- surface reaction CH₂C(C)CCHCHC(C)CCHO_ads → CCHCHC(C)CCHO_ads + CH₂CC_ads over Ru(0001): rev-vdW-DF2 (remark: this method missed its lab check) activation barrier from the adsorbed reactant 0.75 eV